Chlorine at the oxygen position in Ba$_{2}$Si$_{3}$O$_{8}$ (space group P2$_{1}$/c, #14) (4e site (0.23, 0.23, 0.48)) was studied in HSE, where its (+/-) defect level above the top of the valence band equals 4.84 eV and its (+/-) defect level below the bottom of the conduction band equals 1.46 eV.

Within r²SCAN with HSE06 band edges, arsenic at the silicon position in wurtzite SiC (at the defect's most favorable μ limit) (remark: further charges may be stable) is found to have a defect formation enthalpy with the Fermi energy at midgap of 1.81 eV.